DFT results

We ran LDA on Pt8Mo (space group I4/mmm, tetragonal) and found that its density of states within about 0.2 eV of the Fermi level is 1.003 states/eV per atom.
We ran HSE06 on AlCdIr2 (space group P4/mmm, tetragonal) (with the lattice vectors of Ir2ZnAl) and found that its density of states within about 0.2 eV of the Fermi level is 0.193 states/eV per atom.
We ran r2SCAN on W2IrRu (space group P4/mmm) and found that its density of states within about 0.2 eV of the Fermi level is 0.704 states/eV per atom, its mean Fermi velocity is 5.855 10⁵ m/s, its shear modulus (Hill average) is 166.8 GPa, its Young's modulus (Hill average) is 430.6 GPa, its elastic constant C11 is 649.0 GPa and its elastic constant C12 is 123.1 GPa.
When Co3Ni2Pt (space group P4/mmm, tetragonal) (with the lattice vectors of PtNi2Al3) is calculated with PBEsol, the density of states within about 0.2 eV of the Fermi level is 1.660 states/eV per atom, the spin polarisation near the Fermi level is -80.64 % and the largest spin moment on one atom is 1.939 μB.